First-principles data

| formula | symmetry | method | magnetic moment per atom [μB per atom] |
|---|---|---|---|
| CaBeAlPN4 | P31 | r2SCAN | 0.00 |